Computed values

## tetragonal (P42/nmc) Hf0.5Zr0.5O2 co-doped with Gd on 12.5% and Si on 6.25% of the cation sites, with compensating vacancies on 3.12% of the O sites, zero external stress, random alloy modelled by one Hf13Zr13Gd4Si2O62 SQS
LDA results
remark: the same calculation in r2SCAN+rVV10 missed its lab check; the tetragonal cell is distorted, and is tetragonal only on average
⟨ε^S⟩, static relative permittivity: 28.5
smallest principal component of the clamped static dielectric tensor: 26.2
intermediate principal component of the static permittivity tensor (clamped): 29.1
highest principal static k value at fixed strain: 30.4

## amorphous oxide with a metal composition of In:Ga:Zn = 2:1:3, Zn atom (with a share of the trapped electrons; neighbours O at 1.89, 1.94 and 2.10 Å; nearest metal Zn at 2.44 Å; 2.51 Å from the defect) at interstitial H (charge -1; as a hydroxyl; nearest metals Zn at 2.5 Å, Ga at 2.7 Å, Zn at 2.7 Å, In at 2.9 Å and In at 2.9 Å)
r²SCAN ΔSCF results
remark: not checked against measurements; a learned potential made the glass; it may ionize in a larger cell; metals trap two of the electrons, and in HSE06 such forms are almost never as stable as charge +1; includes a lasting rearrangement of the glass; without the cell's charged background, about 0.2 eV higher per unit of positive charge
Zn 2p core-level binding energy shift relative to the Zn average in the defect-free film: -0.08 eV

## layered hexagonal (held flat) ZnO with Ga on 12.5% of the cation sites and compensating vacancies on 6.25% of the cation sites, stress-free, one quasi-random Zn39Ga6O48 cell
PBEsol results
remark: not checked against measurements
energy referenced to the wurtzite polymorph: 76.5 meV per formula unit

## α-cristobalite SiO2(101) surface with 4.9 single silanol groups/nm², reaction O-H* + Si(NMe2)4 → O-Si(NMe2)3* + HNMe2 (first ligand exchange), 1.63 nm² surface cell
r²SCAN+rVV10 results
Δμ⊥ per cell after the step vs. the surface before it (positive outward, any gas product removed): 0.74 e Å

## tungsten silicide (WSi2) [No. 139], bound C–vacancy pair, with the vacancy on the W site,, C coordination: 5 Si, incl. E_f(V_W) vs. elemental W, C source: CH4, H2 released
RPBE on rescaled r²SCAN geometries results
remark: not checked against measurements; vacancy energies converge slowly with the cell's size in this crystal
solution energy E_sol excluding zero-point energy: 6.98 eV
dissolution energy with r2SCAN zero-point correction: 6.45 eV

## thermal atomic layer deposition of W on W(110) from WCl6 and (CH3)3CNH2, with WCl6 dosed first, doses: 10 Pa for 2 s then 100 Pa for 10 s, with 5 s purges
a mean-field microkinetic model on r²SCAN+rVV10//rev-vdW-DF2 (worse than guessing on published processes) results
remark: this model missed its lab check; no growth of W, with solid WCl2 favoured; that may be false, as this functional puts deposition too far uphill
net W GPC at 300 °C: 0.00 atoms/nm²

## the gas-phase abstraction Ru(cod)(CO)3 + H → Ru(cyclo[CH2CH2CHCHCH2CHCHCH])(CO)3 + H2, cod: 1,5-cyclooctadiene
r²SCAN-D4//ωB97X-D3(BJ) results
remark: the same calculation in ωB97M-V missed its lab check on transition metals' reaction enthalpies
ΔHr(T = 298 K): -92.1 kJ mol⁻¹

## the reaction SiH3CH3* → SiH2CH3* + H* on Si-terminated Mo3Si(110) precovered with 7.4 CH3 per nm², 1.35 nm² cell
rev-vdW-DF2 results
remark: this method missed its lab check on clean surfaces' barriers; the layer rearranges into a lower form than its reference; the layer has a lower arrangement that the search missed; the layer rearranges into a higher form than its reference, and a lower one may exist
Ea,rev (from separately adsorbed products): 0.65 eV